Computed values

HSE06 hybrid DFT run on missing O atom with N added, near the boundary of amorphous La2O3 on amorphous SiO2, d_int = 0.5 Å (in a-La2O3, from interface #1) (remark: one site in one model) finished: net spin moment of the cell at charge +1 = 0.00 μB, d(N–O), shortest bond of the N atom, q = +1 = 1.494 Å, intrinsic atomic orbital (IAO) partial charge of N in charge state +1 = -0.66 e
HSE06 hybrid DFT run on interstitial H in the HfSiO4/Si(001) interface region, 6.8 Å into the amorphous HfSiO4 from interface 1, the upper (001) face of Si against HfSiO4, bonded to 1 O at charge +1, bonded to 1 Hf at charge -1 (remark: one site in one model) finished: net spin moment of the cell at charge -1 = 0.00 μB, d(H–Hf), shortest bond of the H atom, q = -1 = 1.875 Å, intrinsic atomic orbital (IAO) partial charge of H in charge state -1 = -0.39 e
HSE06-D3(BJ) on r²SCAN+rVV10 geometries run on one Cl2 molecule on free-standing monolayer 1H-MoS2 with a vacancy of one Mo and all its six S neighbours, dissociated and chemisorbed (remark: one such state, which may not be the lowest) finished: net spin magnetisation = 2 μB, magnitude of the largest atomic moment opposing the main one, in its PAW sphere = 0.32 μB, largest local magnetic moment (magnitude, within the PAW sphere) = 0.77 μB, calculated Γ-point energy gap Eg in a supercell with 74 sheet atoms = 0.82 eV
HSE06+D3(BJ) run on an O vacancy with added H near the interface of amorphous HfO2 on monolayer MoS2, 1.1 Å into the amorphous HfO2 from interface 1 (remark: one site in one model) finished: net spin moment of the cell at charge +1 = 0.00 μB, d(H–Hf), shortest bond of the H atom, q = +1 = 2.000 Å, intrinsic atomic orbital (IAO) partial charge of H in charge state +1 = -0.33 e
HSE06 hybrid DFT run on N substituting for O near the a-Al2O3/a-InGaZnO4 interface, interface 2, depth 1.4 Å into a-Al2O3, 3 aluminum neighbors (remark: one site in one model) finished: net spin moment of the cell at charge -1 = 0.00 μB, d(N–Al), shortest bond of the N atom, q = -1 = 1.801 Å, intrinsic atomic orbital (IAO) partial charge of N in charge state -1 = -1.15 e
HSE06 hybrid DFT run on Ge vacancy near the HfO2/Ge(001) interface, on the Ge side, 4.7 Å from interface 1 (HfO2 on the top (001) face of Ge), site with 4 Ge nearest neighbors (remark: one site in one model) finished: net spin moment of the cell at charge -2 = 0.00 μB, shortest Ge–Ge internuclear distance across the vacancy with defect charge q = -2 = 3.08 Å
HSE06 hybrid DFT run on In_P in the vicinity of the Al2O3/InP(001) (In-terminated) interface, 4.7 Å into the InP from interface 2, the lower cation-terminated (001) face of InP against Al2O3, at a site bonded to 4 In (remark: one site in one model) finished: net spin moment of the cell at charge 0 = 0.00 μB, shortest interatomic distance from the In atom to a bonded neighbor, In, charge state 0 = 2.685 Å, intrinsic atomic orbital (IAO) partial charge of In in charge state 0 = -0.15 e
HSE06 hybrid DFT run on a Ga vacancy near the interface of Al2O3 on As-terminated In0.5Ga0.5As(001), 8.3 Å into the In0.5Ga0.5As from interface 1, the upper As-terminated (001) face of In0.5Ga0.5As against Al2O3, at a site bonded to 4 As (remark: one site in one model; the defect moves or rebonds away from this site) finished: net spin moment of the cell at charge 0 = 1 μB, shortest As–As internuclear distance across the vacancy with defect charge q = 0 = 2.48 Å, highest Hirshfeld atomic spin density, on Ga, q = 0 = 0.35 μB
HSE06 hybrid DFT run on interstitial Si near the interface of SiO2 on Si(001) (model 3), 2.3 Å deep in a-SiO2 from interface 1, 2 O + 2 Si bonded in charge state +2, 3 Si bonded in charge state -2 (remark: one site in one model; the defect moves or rebonds away from this site; its depth differs with its charge) finished: net spin moment of the cell at charge +1 = 1 μB, d(Si–O), shortest bond of the Si atom, q = +1 = 1.821 Å, intrinsic atomic orbital (IAO) partial charge of Si in charge state +1 = 0.41 e, highest Hirshfeld atomic spin density, on Si, q = +1 = 0.43 μB
HSE06 hybrid DFT run on Ti on Si's site with added H near the interface of nitrided SiO2 on the polar faces of 4H-SiC, interface 1, nitrided SiO2 against the Si face ((0001)) of 4H-SiC, 3.1 Å into the 4H-SiC (remark: one site in one model; its depth differs with its charge) finished: net spin moment of the cell at charge +1 = 0.00 μB
HSE06 hybrid DFT run on H interstitial near the o-HfO2(100)/a-SiO2 interface, depth of 1.0 Å in amorphous SiO2 from interface 2, 1 O neighbor(s) in charge state +1, 1 Hf and 1 Si neighbor(s) in charge state -1 (remark: one site in one model) finished: net spin moment of the cell at charge -1 = 0.00 μB, d(H–Si), shortest bond of the H atom, q = -1 = 1.637 Å, intrinsic atomic orbital (IAO) partial charge of H in charge state -1 = -0.28 e
HSE06 hybrid DFT run on CO_Se substitutional complex in monolayer 1T-PtSe2 without substrate (remark: such sites, shapes and spins missed their lab check) finished: total spin moment, charge state +2 = 0.0 μB, total spin moment, charge state +1 = 1 μB, total spin moment, charge state 0 = 0.0 μB, total spin moment, charge state -1 = 1 μB
HSE06 hybrid DFT run on O_i point defect near the interface of a-Al2O3 on a-In3GaZn2O8, in a-In3GaZn2O8, 2.8 Å from interface 1, bonded to 1 In, 1 O and 1 Zn for q = +2, to 1 Al, 2 In and 1 Zn for q = -2 (remark: one site in one model) finished: net spin moment of the cell at charge +2 = 0.00 μB, shortest interatomic distance from the O atom to a bonded neighbor, O, charge state +2 = 1.385 Å, intrinsic atomic orbital (IAO) partial charge of O in charge state +2 = -0.51 e
HSE06 hybrid DFT run on interstitial H in the Si3N4/Si(001) interface region, depth of 1.5 Å in amorphous Si3N4 from interface 2, 1 N neighbor(s) in charge state +1, 1 Si neighbor(s) in charge state -1 (remark: one site in one model; its depth differs with its charge) finished: net spin moment of the cell at charge -1 = 0.00 μB, d(H–Si), shortest bond of the H atom, q = -1 = 1.463 Å, intrinsic atomic orbital (IAO) partial charge of H in charge state -1 = -0.18 e
HSE06 hybrid DFT run on Ga_As near the Al2O3/As-terminated GaAs(001) interface, 6.5 Å into the GaAs from interface 2, the lower As-terminated (001) face of GaAs against Al2O3, at a site bonded to 4 Ga (remark: one site in one model) finished: net spin moment of the cell at charge -2 = 0.00 μB, shortest interatomic distance from the Ga atom to a bonded neighbor, Ga, charge state -2 = 2.374 Å, intrinsic atomic orbital (IAO) partial charge of Ga in charge state -2 = -0.39 e